First-principles data

Formula & Space group & Case & Method & Remark & Result \\
\hline
scandium-doped HfO2 in the polar Pca2_1 phase, Sc on 6.25% of cation sites with compensating V_O on 1.56% of O sites & - & (001) film, biaxial strain ε = +2%, one Hf30Sc2O63 quasirandom cell, lowest-lying unconstrained +P to −P path found, 32 f.u. & HSE06 on r²SCAN+rVV10 geometries & not checked against measurements; the path passes a structure below both polar states & energy barrier for polarization reversal 9.0 meV per formula unit \\
cubic silver (Ag) & Fm-3m, No. 225 & C on an interstitial site at the 90° (edge) 1/2⟨110⟩ dislocation, b = 1/2⟨110⟩, line direction ⟨112⟩, slip plane (111), defect spacing of 9.9 Å along the line & DFT-PBEsol & - & shortest interatomic distance to C at the core 2.12 Å; Löwdin charge on C at the dislocation core -1.22 e; separation between the most favourable binding site and the centre of the dislocation core 5.3 Å; ΔV/V (Voronoi) of its most favorable site in the clean core 4.3 % \\
clean InP(110) surface & - & reaction InCH3(g) → InCH3* (adsorption of a growth species), cell cross-section 1.47 nm² parallel to the surface & r²SCAN+rVV10 & not checked against measurements & reaction energy for adsorption (negative if exothermic) -1.97 eV \\
interstitial oxygen close to the interface of Al2O3 with the (0001) face of 4H-SiC & - & 0.4 Å into the amorphous Al2O3 from interface 2, the C face, (000-1), of 4H-SiC against Al2O3, bonded to 3 Si at charge +2, bonded to 2 Al + 1 C at charge -2 & TASK & one site in one model; shallow levels aren't counted; includes a wider rearrangement of the stack; the defect moves or rebonds away from this site; its depth differs with its charge & stable charge state in the p-type limit (E_F at the top of the 4H-SiC valence band) 2 e; stable charge state at the CBM of 4H-SiC -2 e \\
HfZrO4 & Pc & Y on Hf's site next to Y on Zr's site, polar orthorhombic phase, Hf and Zr in alternate (001) planes, charge -1, spin 1/2, about C1 symmetry, nucleus: Zr with 7 O at 1.98 to 2.26 Å, 3.09 Å from the atom with the most spin & PBEsol on HSE06 geometries & this charge is never the stable one; the isotropic part lacks core polarization & axial hyperfine parameter b of ⁹¹Zr (defined by A∥ = a + 2b) -0.43 MHz \\
α-cristobalite SiO2(101) with 4.9 single silanols per nm² & - & reaction CoCp(CO)2 → Co(C5H5)(CO)* + CO (neutral ligand's displacement), 1.63 nm² cell & r²SCAN+rVV10 & not checked against measurements & E_a from the adsorbed state 1.90 eV; transition-state energy relative to the separated reactants 1.12 eV; barrier for the back reaction of the adsorbed products 0.01 eV; ΔE‡_overall, largest rise from any state to a subsequent one, desorption step included 2.23 eV \\
amorphous Ga-Zn-O with Ga:Zn = 5:1 & - & Ga atom (bonded to 4 O and 1 H; to 4 O without the defect; 1.57 Å from the defect) at an O vacancy holding one H (charge +1; as H on metal; the missing O was bonded to 3 Ga; nearest metals Ga at 1.6 Å, Ga at 1.9 Å, Ga at 2.3 Å, Ga at 3.2 Å and Ga at 3.6 Å) & LAK on r²SCAN geometries & such values missed their lab check; a learned potential made the glass; includes a lasting rearrangement of the glass & ⁷¹Ga quadrupole coupling C_Q (eQV_zz/h) -26.1 MHz \\
SiH2(NH2)2 + H2O2 reaction yielding SiH(OH)(NH2)2 + H2O in water & - & purely implicit solvation in pure water, undissociated molecules at 1 M & r²SCAN-D4/SMD//B3LYP-D4 & checked against only a few measurements & reaction Gibbs energy Δ_rG at 25 °C -444.1 kJ/mol \\
lone Pt atom adsorbed on Co(0001) with both in-plane lattice constants expanded by 3% & - & - & transition-state theory on r²SCAN+rVV10 with RPBE's prefactor & not checked against measurements & hopping rate per path in the easiest direction at 25 °C 4.3e+10 s⁻¹ \\
(La, Na) co-doped Ruddlesden-Popper Sr5Ti4O13 (1 La and 1 Na on Sr sites per 2 formula units) & - & lowest-energy arrangement among those sampled, no residual stress, space group C2, a ≤ b on the ideal Ruddlesden-Popper lattice & DFT (LDA) & the same calculation in r2SCAN+rVV10 missed its lab check; functionals disagree on whether it's polar; the cell is polar, so this may be a frozen ferroelectric's response; its symmetry isn't settled & soft-mode frequency (E ∥ a) 98 1/cm; ω_soft (E ∥ b) 19 1/cm; soft-mode wavenumber along c 138 1/cm; relative contribution of the soft mode to the lattice dielectric constant along a 0.24; relative weight of the soft mode in the phonon part of the permittivity (E ∥ b) 0.30; fractional soft-mode contribution to ε_ion along c 0.17 \\
Ni adatom on freestanding monolayer 2H-WSe2 under 4% biaxial tensile strain & - & - & dielectric-dependent range-separated hybrid r²SCAN & the same atoms are lower as another defect; such values missed their lab check & (1+/0) level relative to the valence band maximum 0.42 eV; (1+/0) level's depth below the conduction band minimum 1.54 eV; ε(+1/0) − E_vac -5.43 eV \\
the reaction Rh(EtCp)(chd)* → Rh(cyclo[C(CHCH3)CHCHCHCH])(chd)* + H* on Rh(111) precovered with 7.6 O per nm² & - & 1.57 nm² cell, chd: 1,3-cyclohexadiene & r²SCAN+rVV10//rev-vdW-DF2 & the same calculation in rev-vdW-DF2 missed its lab check on clean surfaces' barriers; the layer has a lower arrangement that the search missed; the barrier may be too high, as the path starts above the reactants' lowest state; counts from the reactant's rearranged layer; the top may be too high, as its layer is in a higher form than the reactant's; the search may have missed a lower arrangement of the layer; any barrier to entering the layer is left out; the slab's lower magnetic state isn't used & E_a,app (from the gas-phase reactant) -1.17 eV \\